First-principles data

BaCu2As2 (I4/mmm) by r2SCAN+rVV10 → crystal density 6.73 g/cm³, energy above the convex hull of competing phases 6 meV atom⁻¹, cohesive energy Ec 3.95 eV atom⁻¹, DOS(EF) 0.46 per eV per atom
inverse perovskite Ba3PbO by r²SCAN → crystal density 6.38 g/cm³, energy above the convex hull of competing phases -55 meV atom⁻¹, cohesive energy Ec 3.96 eV atom⁻¹, DOS(EF) 0.02 per eV per atom
ordered Na0.5Li0.5ZnSb (P-4m2, #115) by r2SCAN+rVV10 → crystal density 5.22 g/cm³, energy above the convex hull of competing phases 36 meV atom⁻¹, cohesive energy Ec 2.34 eV atom⁻¹
CdGe5Te6 (Cm, #8) by r2SCAN+rVV10 → crystal density 6.29 g/cm³, energy above the convex hull of competing phases 47 meV atom⁻¹, cohesive energy Ec 3.15 eV atom⁻¹, DOS(EF) 0.00 per eV per atom
Tl4SnSe3 (I4cm) by r2SCAN+rVV10 → crystal density 8.47 g/cm³, energy above the convex hull of competing phases 16 meV atom⁻¹, cohesive energy Ec 3.03 eV atom⁻¹ [experiment: Tl4SnSe3 (P4/ncc): density 8.43 g/cm³ (calculated from X-ray cell)]
Cu6WSiSe8 (F-43m, #216) by r²SCAN → crystal density 5.97 g/cm³, energy above the convex hull of competing phases -18 meV atom⁻¹, cohesive energy Ec 3.89 eV atom⁻¹
Hf3C2As (P63/mmc, #194) by GGA-PBEsol → crystal density 12.25 g/cm³, DOS(EF) 0.36 per eV per atom
La2NCl (R-3m, #166) by r2SCAN+rVV10 → crystal density 6.27 g/cm³, energy above the convex hull of competing phases -49 meV atom⁻¹, cohesive energy Ec 5.57 eV atom⁻¹, DOS(EF) 0.25 per eV per atom
LiBF4 (C2221, #20) by r²SCAN → crystal density 2.01 g/cm³, energy above the convex hull of competing phases 11 meV atom⁻¹ [experiment: LiBF4 (P3121): density 1.967 g/cm³]
NaRa3 (P63/mmc, #194) by r²SCAN → crystal density 4.38 g/cm³, cohesive energy Ec 1.31 eV atom⁻¹
ThGa (Cmcm, #63) by r²SCAN → crystal density 9.70 g/cm³, cohesive energy Ec 4.99 eV atom⁻¹
NaNi2Ge2 (I4/mmm) by GGA-PBE → crystal density 5.73 g/cm³, energy above the convex hull of competing phases 43 meV atom⁻¹, cohesive energy Ec 3.84 eV atom⁻¹, DOS(EF) 0.53 per eV per atom
Cs2NaAlCl6 (Fm-3m) by r2SCAN+rVV10 → crystal density 3.32 g/cm³, energy above the convex hull of competing phases -10 meV atom⁻¹, cohesive energy Ec 3.63 eV atom⁻¹
TaNCl2 (Imm2) by r2SCAN+rVV10 → crystal density 5.34 g/cm³, energy above the convex hull of competing phases 439 meV atom⁻¹, cohesive energy Ec 5.02 eV atom⁻¹
B2 NiGa (Pm-3m) by GGA-PBEsol → crystal density 8.99 g/cm³, DOS(EF) 0.42 per eV per atom
BaCu2Si (R-3m, #166) by GGA-PBEsol → crystal density 5.90 g/cm³, DOS(EF) 0.50 per eV per atom
Ti2SnC MAX phase by r²SCAN → crystal density 6.32 g/cm³, energy above the convex hull of competing phases -40 meV atom⁻¹, cohesive energy Ec 5.86 eV atom⁻¹, DOS(EF) 0.43 per eV per atom [experiment: density 6.36 g/cm³]
BaCrS2 (P4/nmm, #129) by r²SCAN → crystal density 4.32 g/cm³, energy above the convex hull of competing phases 13 meV atom⁻¹, cohesive energy Ec 4.52 eV atom⁻¹
NbH (I-4m2, #119) by r²SCAN → crystal density 7.49 g/cm³, energy above the convex hull of competing phases 21 meV atom⁻¹, cohesive energy Ec 4.64 eV atom⁻¹, DOS(EF) 0.23 per eV per atom [experiment: NbH (phase not stated): density 7.6 g/cm³]
Tl4HfSe4 (C2/m, #12) by r2SCAN+rVV10 → crystal density 8.56 g/cm³, cohesive energy Ec 3.83 eV atom⁻¹
KNa2BN2 (I4/mmm, #139) by r2SCAN+rVV10 → crystal density 2.29 g/cm³, energy above the convex hull of competing phases -37 meV atom⁻¹, cohesive energy Ec 3.86 eV atom⁻¹
LiCoF4 (Cmmm, #65) by r2SCAN+U → crystal density 3.75 g/cm³, energy above the convex hull of competing phases -23 meV atom⁻¹
Y2SbS (R-3m, #166) by r²SCAN → crystal density 5.43 g/cm³, energy above the convex hull of competing phases 49 meV atom⁻¹, DOS(EF) 0.39 per eV per atom
Ba2CoWO6 (Fm-3m) by r2SCAN+U → crystal density 7.59 g/cm³, energy above the convex hull of competing phases -44 meV atom⁻¹
Mg2Cd (I4/mmm, #139) by r²SCAN → crystal density 4.13 g/cm³, energy above the convex hull of competing phases 37 meV atom⁻¹, cohesive energy Ec 1.55 eV atom⁻¹, DOS(EF) 0.33 per eV per atom
Zr3Sb (Pm-3n, #223) by r²SCAN → crystal density 7.43 g/cm³, energy above the convex hull of competing phases 99 meV atom⁻¹, cohesive energy Ec 5.38 eV atom⁻¹, DOS(EF) 1.31 per eV per atom
CaGa2As2 (R-3m) by r2SCAN+rVV10 → crystal density 4.83 g/cm³, energy above the convex hull of competing phases -22 meV atom⁻¹, cohesive energy Ec 3.65 eV atom⁻¹ [experiment: CaGa2As2 (trigonal): density 4.793 g/cm³ (200 K, calculated from X-ray cell)]
Y4NiCu3Si4 (P63/mmc, #194) by r²SCAN → crystal density 5.37 g/cm³, energy above the convex hull of competing phases 5 meV atom⁻¹, cohesive energy Ec 5.05 eV atom⁻¹, DOS(EF) 0.29 per eV per atom
ScZrTc (P4/nmm) by r2SCAN+rVV10 → crystal density 6.54 g/cm³, energy above the convex hull of competing phases 8 meV atom⁻¹, cohesive energy Ec 5.87 eV atom⁻¹, DOS(EF) 0.57 per eV per atom
Tl6TeO12 (R-3) by r²SCAN → crystal density 9.91 g/cm³, energy above the convex hull of competing phases -26 meV atom⁻¹, cohesive energy Ec 3.46 eV atom⁻¹
YScB4C2 (Immm) by r²SCAN → crystal density 3.87 g/cm³, cohesive energy Ec 6.51 eV atom⁻¹, DOS(EF) 0.292 per eV per atom
xenotime-type LuPO4 by r2SCAN+D4 → crystal density 6.57 g/cm³ [experiment: density 6.53 g/cm³]